formula, case, functional, result
gaseous In(NH2)(NHtBu)2, name: amidobis(tert-butylamido)indium, ωB97M-V//ωB97X-D3(BJ), energy change on structural relaxation of the cation after vertical ionization -0.55 eV
gaseous MgCp(OtBu), name: (tert-butoxo)(cyclopentadienyl)magnesium, ωB97M-V//ωB97X-D3(BJ), energy change on structural relaxation of the cation after vertical ionization -0.37 eV
gaseous RhCp(NCMe), name: (acetonitrile)(cyclopentadienyl)rhodium, ωB97M-V//ωB97X-D3(BJ), E(cation//rearranged cation) − E(cation//neutral) -1.65 eV; anion relaxation energy (E_relaxed − E_neutral geometry) -0.36 eV